Computed values

Within DFT (r2SCAN), Hf3Ni2Cu4 (space group P-62m) is found to have a DOS at EF with SOC of 0.51 per eV per atom and a SOC-corrected cohesive energy of 5.06 eV/atom.